V_O–2F complex near the o-HfO₂(100)/a-SiO₂ interface, located 0.7 Å inside the orthorhombic HfO₂ layer from interface 1 by HISS (remark: one site in one model; includes a wider rearrangement of the stack; involves a charge at which the stack's own anions bond to each other; the same calculation in HSE06 missed its lab check) => transition level above valence band of orthorhombic HfO2 (+2/+1) 2.27 eV